Compound	Case	Method	Remark	Result
gaseous SeH(NEtMe)	name: (ethylmethylamido)hydridoselenium	ωB97M-V without VV10//ωB97X-D3(BJ)	-	μ 1.33 D
gaseous Zn(tmeda)Cl2	from the crystal with space group P21/c, 4 formula units per primitive cell	rev-vdW-DF2	-	dipole moment μ 8.17 D; harmonic frequency of the softest vibrational mode 37 cm^-1; mean r(Zn–Cl) 2.189 Å; mean r(Zn–N) 2.186 Å
gaseous AlMeBr	name: bromo(methyl)aluminium	ωB97M-V without VV10//ωB97X-D3(BJ)	-	μ 2.11 D
gaseous CH3C(CH2)NC(CH3)NCCH2	-	PBE0-D3(BJ)	-	dipole moment μ 1.30 D; E(HOMO) -6.44 eV; calculated frontier orbital energy gap 5.92 eV; vibrational zero-point energy 406.8 kJ mol⁻¹; standard molar entropy at 298 K 415 J/(mol K)
gaseous RhBr(CO)3	name: bromotricarbonylrhodium	ωB97M-V without VV10//ωB97X-D3(BJ)	-	μ 3.40 D
gaseous TiF(OMe)3	-	PBE0-D3(BJ)	-	electric dipole moment 3.50 D; orbital energy of the HOMO -8.15 eV; calculated E_LUMO − E_HOMO 7.23 eV; zero-point correction 334.5 kJ mol⁻¹; standard molar entropy at 298 K 472 J/(mol K); wavenumber of the strongest IR-active mode in the harmonic approximation 1193 cm^-1
gaseous Sb(iPr)3	-	PBE0-D3(BJ)	-	electric dipole moment 1.07 D; orbital energy of the HOMO -6.08 eV; calculated E_LUMO − E_HOMO 5.87 eV; zero-point correction 735.8 kJ mol⁻¹; standard molar entropy at 298 K 514 J/(mol K); wavenumber of the strongest IR-active mode in the harmonic approximation 3022 cm^-1
gaseous ZnMe2(C2H4)	-	PBE0-D3(BJ)	-	electric dipole moment 0.73 D; orbital energy of the HOMO -7.01 eV; calculated E_LUMO − E_HOMO 6.47 eV; zero-point correction 321.5 kJ mol⁻¹; standard molar entropy at 298 K 428 J/(mol K); wavenumber of the strongest IR-active mode in the harmonic approximation 990 cm^-1
gaseous AlH(CH3)I	-	PBE0-D3(BJ)	-	dipole moment μ 1.80 D; E(HOMO) -7.50 eV; calculated frontier orbital energy gap 6.04 eV; vibrational zero-point energy 112.6 kJ mol⁻¹; standard molar entropy at 298 K 335 J/(mol K)
gaseous BMe2(NHMe)	name: dimethyl(methylamino)borane	ωB97M-V without VV10//ωB97X-D3(BJ)	-	μ 1.34 D
isolated neutral Ag–Cs diatomic system	sign convention: + for a positive Cs end, state: lowest found	scalar-relativistic r²SCAN	-	dipole moment at a separation of 0.35 Å 0.35 D; dipole moment at a separation of 0.4 Å 0.93 D; dipole moment at a separation of 0.45 Å 2.77 D; dipole moment at a separation of 0.5 Å 3.94 D; dipole moment at a separation of 0.6 Å -1.79 D; dipole moment at a separation of 0.7 Å 1.71 D
isolated neutral Be–Na diatomic system	sign convention: + for a positive Na end, state: lowest found	scalar-relativistic r²SCAN	-	dipole moment at a separation of 0.05 Å 0.27 D; dipole moment at a separation of 0.07 Å -0.89 D; dipole moment at a separation of 0.1 Å -1.57 D; dipole moment at a separation of 0.125 Å -0.02 D; dipole moment at a separation of 0.15 Å -0.35 D; dipole moment at a separation of 0.2 Å -0.72 D
an isolated pair of neutral Se and Rb atoms	lowest electronic state found, positive if the Rb end is positive	scalar-relativistic r²SCAN	-	dipole moment at a separation of 0.7 Å 1.99 D; dipole moment at a separation of 0.8 Å 2.15 D; dipole moment at a separation of 0.9 Å 2.25 D; dipole moment at a separation of 1 Å 2.29 D; dipole moment at a separation of 1.1 Å 0.04 D; dipole moment at a separation of 1.2 Å 0.24 D
gaseous SiF2(OH)2	name: difluorodihydroxysilane	ωB97M-V without VV10//ωB97X-D3(BJ)	-	μ 2.36 D
gaseous Hf(OMe)4(NCMe)	NCMe: acetonitrile	PBE0-D3(BJ)	-	electric dipole moment 6.61 D; orbital energy of the HOMO -6.90 eV; calculated E_LUMO − E_HOMO 6.22 eV; zero-point correction 554.8 kJ mol⁻¹; standard molar entropy at 298 K 650 J/(mol K); wavenumber of the strongest IR-active mode in the harmonic approximation 1226 cm^-1
gaseous TiFCl2	name: dichlorofluorotitanium	ωB97M-V without VV10//ωB97X-D3(BJ)	-	μ 0.27 D
gaseous RuCl2	-	PBE0-D3(BJ)	spin-orbit coupling is treated only roughly	electric dipole moment 0.00 D; orbital energy of the HOMO -7.98 eV; calculated E_LUMO − E_HOMO 3.83 eV; zero-point correction 5.5 kJ mol⁻¹; standard molar entropy at 298 K 291 J/(mol K); wavenumber of the strongest IR-active mode in the harmonic approximation 426 cm^-1
gaseous SiPh(NMe2)3	-	PBE0-D3(BJ)	-	electric dipole moment 0.25 D; orbital energy of the HOMO -6.03 eV; calculated E_LUMO − E_HOMO 5.56 eV; zero-point correction 894.6 kJ mol⁻¹; standard molar entropy at 298 K 588 J/(mol K); wavenumber of the strongest IR-active mode in the harmonic approximation 1023 cm^-1
an isolated pair of neutral Na and S atoms	lowest electronic state found, positive if the S end is positive	scalar-relativistic r²SCAN	-	dipole moment at a separation of 1.5 Å -5.54 D; dipole moment at a separation of 1.6 Å -5.91 D; dipole moment at a separation of 1.8 Å -6.45 D; dipole moment at a separation of 2 Å -6.96 D; dipole moment at a separation of 2.2 Å -7.57 D
gaseous AlH(SMe)	name: hydrido(methanethiolato)aluminium	ωB97M-V without VV10//ωB97X-D3(BJ)	-	μ 1.92 D
gaseous Sb(CF3)Cl2	name: dichloro(trifluoromethyl)antimony	ωB97M-V without VV10//ωB97X-D3(BJ)	-	μ 2.61 D
an isolated pair of neutral N and Bi atoms	lowest electronic state found, positive if the Bi end is positive	scalar-relativistic r²SCAN	-	dipole moment at a separation of 0.2 Å 0.93 D; dipole moment at a separation of 0.25 Å -1.79 D; dipole moment at a separation of 0.3 Å 1.17 D; dipole moment at a separation of 0.35 Å 1.63 D; dipole moment at a separation of 0.4 Å 1.56 D; dipole moment at a separation of 0.45 Å 1.82 D
isolated neutral K–Tl diatomic system	sign convention: + for a positive Tl end, state: lowest found	scalar-relativistic r²SCAN	-	dipole moment at a separation of 0.7 Å -2.69 D; dipole moment at a separation of 0.8 Å -2.12 D; dipole moment at a separation of 0.9 Å -2.38 D; dipole moment at a separation of 1 Å -3.14 D; dipole moment at a separation of 1.1 Å -4.10 D; dipole moment at a separation of 1.2 Å -5.01 D
gaseous WI2	-	PBE0-D3(BJ)	-	electric dipole moment 1.11 D; orbital energy of the HOMO -6.03 eV; calculated E_LUMO − E_HOMO 2.33 eV; zero-point correction 2.6 kJ mol⁻¹; standard molar entropy at 298 K 355 J/(mol K); wavenumber of the strongest IR-active mode in the harmonic approximation 230 cm^-1
isolated neutral Zn–La diatomic system	sign convention: + for a positive La end, state: lowest found	scalar-relativistic r²SCAN	-	dipole moment at a separation of 0.3 Å 1.54 D; dipole moment at a separation of 0.35 Å 1.19 D; dipole moment at a separation of 0.4 Å 0.70 D; dipole moment at a separation of 0.45 Å -0.04 D; dipole moment at a separation of 0.5 Å -1.17 D; dipole moment at a separation of 0.6 Å 2.91 D
isolated neutral Zn–Sb diatomic system	sign convention: + for a positive Sb end, state: lowest found	scalar-relativistic r²SCAN	-	dipole moment at a separation of 2.2 Å -2.55 D; dipole moment at a separation of 2.4 Å 0.14 D; dipole moment at a separation of 2.6 Å -0.11 D
gaseous Ti(nBu)(NMe2)3	-	PBE0-D3(BJ)	-	electric dipole moment 1.32 D; orbital energy of the HOMO -6.07 eV; calculated E_LUMO − E_HOMO 5.65 eV; zero-point correction 960.7 kJ mol⁻¹; standard molar entropy at 298 K 632 J/(mol K); wavenumber of the strongest IR-active mode in the harmonic approximation 2972 cm^-1
gaseous Zn(C2H5)I	-	PBE0-D3(BJ)	-	dipole moment μ 2.37 D; E(HOMO) -7.50 eV; calculated frontier orbital energy gap 6.69 eV; vibrational zero-point energy 171.7 kJ mol⁻¹; standard molar entropy at 298 K 349 J/(mol K)
isolated neutral Na–Ar diatomic system	sign convention: + for a positive Ar end, state: lowest found	scalar-relativistic r²SCAN	-	dipole moment at a separation of 0.4 Å -0.43 D; dipole moment at a separation of 0.45 Å 0.83 D; dipole moment at a separation of 0.5 Å -0.30 D; dipole moment at a separation of 0.6 Å 0.55 D; dipole moment at a separation of 0.7 Å 1.10 D; dipole moment at a separation of 0.8 Å 1.76 D
gaseous Hf(CH2SiH2CH2SiH2OCH3)(CH3O)2Cp	-	ωB97X-D3(BJ)	-	dipole moment μ 2.64 D
gaseous HfCl4(NCMe)	NCMe: acetonitrile	PBE0-D3(BJ)	-	electric dipole moment 9.07 D; orbital energy of the HOMO -8.56 eV; calculated E_LUMO − E_HOMO 6.74 eV; zero-point correction 135.8 kJ mol⁻¹; standard molar entropy at 298 K 476 J/(mol K); wavenumber of the strongest IR-active mode in the harmonic approximation 371 cm^-1
gaseous BO2	name: boron dioxide	ωB97M-V without VV10//ωB97X-D3(BJ)	-	μ 0.01 D